DFT results

1. W(110) with 0.9 Cl/nm² on the terrace, etch step *WOCl2 + *Cl → WOCl3(g) (the W is an adatom, and takes Cl from the terrace), periodic surface cell, 1.13 nm² in area: RPBE//r2SCAN+rVV10 (remark: not checked against measurements; a higher saddle may lie on the way; the open-shell product is less sure) effective barrier including desorption, defined as the largest rise from any state to a later state 3.70 eV
2. OH-covered a-SiO2 with 4.1 OH sites per nm², reaction O-H* + SiH3(NiPr2) → O-SiH2(NiPr2)* + H2 (first ligand exchange), simulation box cross-sectional area: 1.45 nm2: HSE06-D3(BJ)//r2SCAN+rVV10 (remark: r2SCAN+rVV10 missed its lab check on barriers; includes a rearrangement after desorption; one patch of a glass that a learned potential made) overall barrier for reaction and desorption, taken as the largest uphill energy difference from any earlier to any later state 1.45 eV
3. non-crystalline HfO2, reaction Hf-O + CH3OH → Hf-OCH3 + H-O of one molecule with one Hf-O bond, lowest-lying among such bonds considered: r2SCAN+rVV10 (remark: this method missed its lab check on reaction energies; a learned potential made the glass; the search is unsure in glasses with a metal; the attacked bond doesn't fully break) energy change on reaction, starting from the free gas and the gas-free glass (negative when favoured) -0.39 eV
4. the gas-phase ligand exchange WH2Cp2 + Zn(C2H5)2 → WH(C2H5)Cp2 + ZnH(C2H5): ωB97X-D3(BJ) ΔS_rxn at 298 K and 1 bar -21.1 J/(mol K), zero-point energy correction to the reaction enthalpy 0.4 kJ/mol
5. interstitial O2 in amorphous InGaZnO_x (In:Ga:Zn = 1:4:1), void-adjacent site where it sits as triplet O2 in charge state 0, neither O bonded to a metal: HSE06 (relaxed in HSE06) (remark: a learned potential made the glass; not checked against measurements, and a related check on crystals missed; one site in one model) correlation energy U 0.46 eV
6. clean TiN(100), bis(ethylcyclopentadienyl)ruthenium adsorbed on a full inhibitor layer of butanal (bound by butanal → C4H7O* + ½ H2; 5.6 per nm²), less one molecule per cell,, 1.78 nm² of surface per supercell: rev-vdW-DF2//r2SCAN+rVV10 (remark: not checked against measurements) adsorption energy of the intact molecule, negative when bound -0.51 eV
7. layer of adsorbed N(CH3)2 on silicon-terminated TaSi2 (10-12), slab area 1.53 × 10⁻¹⁴ cm² per cell: rev-vdW-DF2 φ (coverage 0.7 nm⁻²) 4.40 eV, average Bader charge per adsorbate at a coverage of 0.7 nm⁻² -0.72 e, φ (coverage 1.3 nm⁻²) 3.96 eV, average Bader charge per adsorbate at a coverage of 1.3 nm⁻² -0.74 e, φ (coverage 2.0 nm⁻²) 3.60 eV, average Bader charge per adsorbate at a coverage of 2.0 nm⁻² -0.75 e
8. Si–H bond cleavage by H2O in the Si(GeH3)F2–H cluster model of SiGe in aqueous solution, in neat water with 3 additional explicit waters, associative route: r2SCAN-D4/SMD//B3LYP-D4 (remark: this method missed its lab check) free energy of the pre-reaction complex with respect to the isolated reactants at 25 °C 18.8 kJ/mol, relative Gibbs free energy of TS1 (Si-O bond forming and 2 H transfers, 25 °C, separated reactants set to zero) 35.7 kJ/mol, G_rel of the intermediate (adduct, 25 °C, separated reactants as reference) 20.0 kJ/mol, relative Gibbs energy of TS2 (Si-H cleavage and H transfer, 25 °C, separated reactants = 0) 41.2 kJ/mol, Gibbs free energy of the product complex relative to the separated reactants at 25 °C -91.0 kJ/mol
9. gas-phase reaction SiH3(vinyl) → SiH3 + vinyl: PBE0-D3(BJ) d(Si-C) to the leaving ligand in the reactant 1.859 angstrom, total Wiberg-Mayer bond order to the leaving ligand 0.94, inverse compliance constant of the breaking bond 303 N/m, QTAIM charge of the leaving ligand in the reactant -0.71 e, D_e (frozen fragment geometries) 425 kJ/mol
10. 4H-SiC(000-1) with all other sites capped by H, reaction SiHCl(g) → SiHCl* (addition to dangling bonds; the Si atom bridges the two sites) at two neighbouring top atoms (bare C and bare C), slab model with a 0.98 nm² lateral cell: r2SCAN+rVV10 (remark: the saddle may be that of another motion) zero-point energy correction to the activation energy from the adsorbed state 0.00 eV, ZPE(TS) − ZPE(separated reactants) 0.10 eV
11. clean AlN(10-10), N atom (in C4H12NSi; bonded to 2 C and Si, and to Al of the surface) of reacted SiMe3(NMe2) (split into C4H12NSi (on Al and N) and CH3 (on Al)), 1.08 nm⁻² coverage: PBEsol ΔSCF on r2SCAN+rVV10 geometries (remark: its lab check passed, but had no case like this; other products may be lower) N 1s XPS peak position on a binding-energy scale zeroed at the adsorbate-free surface's vacuum level and calibrated with one measured line 404.88 eV, ΔE_B(N 1s) relative to the substrate line 3.53 eV
12. CH3C(CH2)CH2(ads) on Mo(111): RPBE//rev-vdW-DF2 (remark: the same calculation in rev-vdW-DF2 missed its lab check) formation energy referenced to gas-phase CH4 and H2 3.60 eV
13. the reaction CH3CH(O)CH2NCH2* → CH3CH(O)CH2NCH* + H* on Ni-terminated δ-Ni2Si(100) (axes b < a < c): harmonic transition-state theory on optB88-vdW//rev-vdW-DF2 (remark: the same calculation in rev-vdW-DF2 missed its lab check on barriers) log10 k_f(200 °C) in s⁻¹ 7.8, log10 k_f(300 °C) in s⁻¹ 8.6, log10 k_f(400 °C) in s⁻¹ 9.2, base-10 logarithm of the per-site reverse rate constant in s⁻¹ at 300 °C and unit coverages 9.4
14. amorphous InGaZnO4 (a-InGaZnO4), O atom (bonded to 2 In, 1 Ga and 1 Zn; 3.64 Å from the defect) at interstitial H (charge -1; as a hydroxyl; nearest metals Zn at 2.5 Å, Zn at 2.6 Å, In at 2.6 Å, In at 2.8 Å and Ga at 2.9 Å): r2SCAN (remark: not checked against measurements; a learned potential made the glass; metals trap two of the electrons, and in HSE06 such forms are almost never as stable as charge +1; includes a lasting rearrangement of the glass; without the cell's charged background, about 0.2 eV higher per unit of positive charge; with the core hole its sign may differ) O 1s binding energy shift in the initial-state approximation, relative to the O mean in the pristine film -0.09 eV, initial-state O 1s core-level shift (CLS) from the same atom's binding energy in the pristine structure -0.16 eV
15. SiMe3(NEt2) adsorbed on hydroxylated monoclinic ZrO2(-111), with 4.5 bridging OH per nm², not dissociated, surface concentration 0.75E14 cm-2: HSE06-D3//r2SCAN+rVV10 (remark: not checked against measurements) adsorption energy (negative if bound) -1.10 eV
16. amorphous Si3N4, surface groups: 4.3 NH2/nm² + 4.3 NH/nm², reaction Mo(CO)6 → MoC6O6(NH2)* (in which the surface's Si-N bond parts, with what it took from the surface in brackets) at a full inhibitor layer of trichloro(propyl)silane (bound by Si(nPr)Cl3 + H* → SiC3H7Cl2* + HCl; 2.6 per nm²), lateral cell area 1.16 nm², under 10 Pa of gas: transition-state theory on rev-vdW-DF2//r2SCAN+rVV10 (remark: not checked against measurements; a higher saddle may lie on the way; an unconfirmed saddle; its edge-sharing tetrahedra may be unusually reactive; one patch of a glass that a learned potential made; the slab has a lower form; with estimated vibrations) log10 k_fwd (k_fwd in s⁻¹, adsorbed reactant) at 250 °C -19.1
17. L12 NbRu3: r2SCAN+SOC (remark: not checked against measurements) ballistic-limit conductance per cross-sectional area, current crossing the (001) plane 1.51 ×10¹⁵ S/m², ballistic-limit conductance per cross-sectional area, current crossing the (110) plane 1.51 ×10¹⁵ S/m², ballistic-limit conductance per cross-sectional area, current crossing the (111) plane 1.53 ×10¹⁵ S/m², ballistic conductance per area, mean over all planes 1.53 ×10¹⁵ S/m²
18. bare wurtzite ZnO(10-10), ordered monolayer of the thiol C10H5F17S (R-SH → RS* + H*, R = 1H,1H,2H,2H-perfluorodecyl, H* on a surface anion), grafting density 2.98 molecules/nm², 1 per simulation cell: r2SCAN+rVV10 on rev-vdW-DF2 geometries (remark: this kind of calculation missed its lab check; such changes were mostly too negative) work function shift relative to the uncoated surface, from the vacuum potential step in the absence of band bending 0.41 eV
19. an isolated pair of neutral C and Zr atoms, lowest electronic state found, relative to the separate atoms: scalar-relativistic CCSD(T) (remark: not checked against measurements; less sure, as one determinant describes the pair poorly) pair interaction energy at an interatomic distance of 0.9 Å 63.00 eV
20. P/RuSi(110) with mixed Ru/Si termination (CsCl-type), slab area 0.97 × 10⁻¹⁴ cm² per cell: optB88-vdW//rev-vdW-DF2 (remark: not checked against measurements; lies above a mixture of thinner and denser layers in rev-vdW-DF2) average formation energy per adsorbed species at 12.3 per square nanometre, relative to PH3 and H2 in the gas phase -0.51 eV
21. asymmetric 21.8° grain boundary (1 -5 3)/(1 -17 5) (Σ21) in CsCl-type RuAl: PBEsol (remark: not checked against measurements; a lower structure may exist) grain-boundary energy γ_GB 1.7 J m⁻²
22. NiAl [Pm-3m, cubic], substitutional Ge impurity at the Ni site (Ge_Ni): RPBE on r2SCAN geometries (remark: not checked against measurements) dissolution energy of Ge with elemental bulk Ge and Ni as reference states 2.31 eV
23. pair of neutral Nb and Ru atoms in vacuum, lowest-energy electronic solution found: scalar-relativistic r2SCAN excitation energy from the lowest to the next electron configuration found at 0.3 Å 0.33 eV, excitation energy from the lowest to the next electron configuration found at 0.35 Å 0.78 eV, excitation energy from the lowest to the next electron configuration found at 0.4 Å 0.20 eV, excitation energy from the lowest to the next electron configuration found at 0.45 Å 0.13 eV, excitation energy from the lowest to the next electron configuration found at 0.5 Å 0.33 eV, excitation energy from the lowest to the next electron configuration found at 0.6 Å 0.72 eV
24. TiO2:Hf (rutile, 1 Hf_Ti in 8 f.u.), (110) film at +2% biaxial strain, space group Cm, the ideal rutile cell's axes a ≤ b: LDA (remark: the same calculation in r2SCAN+rVV10 missed its lab check; functionals disagree on whether it's polar; for one orientation of the dopants; the cell is polar, so this may be a frozen ferroelectric's response; its symmetry isn't settled; r2SCAN+rVV10 missed a lab check of how strain shifts anatase's soft mode; undoped rutile TiO2 comes out much too soft) soft-mode wavenumber along a 18 1/cm, frequency of the b-polarised soft phonon 18 1/cm, soft-mode frequency (E ∥ c) 18 1/cm, a-axis soft-mode contribution normalized to the a-axis ionic dielectric constant 0.72, soft-mode fraction of the ionic dielectric tensor component ε_ion,bb 0.72, relative weight of the soft mode in the phonon part of the permittivity (E ∥ c) 0.92